First-principles data

Crystal	System	Functional	Remark	Shortest adsorbate-to-substrate Ir–Si bond distance [Å]
adsorbed Ir atom on Si-covered Ir(111) (Si coverage 16.5 nm⁻²)	1.03 nm² cell	rev-vdW-DF2	the surface itself rearranges; the layer has a lower arrangement that the search missed; the layer is metastable	2.31